formula, theory, remark, mass density (ρ) [g/cm³]
amorphous Sn52Si26Zn22 oxide, r2SCAN+rVV10, a learned potential made the glass, 5.21